Computed values

Within r2SCAN ΔSCF on r2SCAN+rVV10 geometries, a surface Hf atom (bonded to 7 O; 2.2 Å below the surface's top heavy atom; one of 3 alike) of surface-hydroxylated m-HfO2(-111) (2.3 OH_t and 2.3 OH_br per nm²) (remark: its lab check passed, but had no case like this; less sure for a transition metal in a compound) is found to have a Hf 4f7/2 CLS relative to the substrate component of 0.27 eV, a Hf 4f7/2 CLS in the initial-state approximation, relative to the substrate peak of 0.16 eV and a final-state term of ΔEB(Hf 4f7/2) relative to the substrate peak of 0.11 eV.